First-principles data

Compound	Space group	Case	Functional	Remark	Result
tetragonal SrTiO3	I4/mcm	Pd on Ti's site, charge -2, spin 1, about Ci symmetry, nucleus: Ti with 6 O at 1.80 to 2.02 Å, 3.89 Å from the atom with the most spin, mean of 2 alike	PBEsol on HSE06 geometries	hardly checked against measurements for such a metal; much of the isotropic part may be the PAW potential's error; some of the distortion may be the host's own; the orbital term is left out, and may be large	isotropic HFCC of titanium-47 -3.67 MHz
rutile TiO2	P42/mnm	F on O's site next to Mg on Ti's site, charge 0, spin 1/2, about C1 symmetry, nucleus: Ti with 6 O at 1.85 to 2.11 Å, 2.11 Å from the atom with the most spin	r2SCAN on HSE06 geometries	this charge is never the stable one; in a test radical the isotropic part was over 25% off the all-electron value	isotropic HFCC of titanium-47 4.30 MHz; A_dip(⁴⁷Ti) (A∥ = A_iso + 2A_dip) -0.24 MHz
m-ZrO₂	-	carbon at the oxygen position next to titanium at the zirconium position, charge +1, spin 1/2, on the O site with 3 Zr at a mean 2.09 Å, about C1 symmetry, nucleus: Ti with 1 C at 1.97 Å and 6 O at 1.98 to 2.28 Å, part of the defect, 1.97 Å from the atom with the most spin	hybrid DFT (HSE06)	transition-metal guests' couplings missed their lab check; this charge is never the stable one; much of the isotropic part may be the PAW potential's error; the orbital term is left out, and may be large	isotropic HFCC of titanium-47 2.27 MHz
wurtzite AlN	P6₃mc	titanium at the aluminum position next to zirconium at the aluminum position, charge -1, spin 1/2, about Cs symmetry, nucleus: Ti with 4 N at 2.01 to 2.09 Å, part of the defect, 2.66 Å from the atom with the most spin	r2SCAN on HSE06 geometries	transition-metal guests' couplings missed their lab check; the ground state is unsure; in a test radical the isotropic part was over 25% off the all-electron value	isotropic HFCC of titanium-47 -3.32 MHz; A_dip(⁴⁷Ti) (A∥ = A_iso + 2A_dip) -5.96 MHz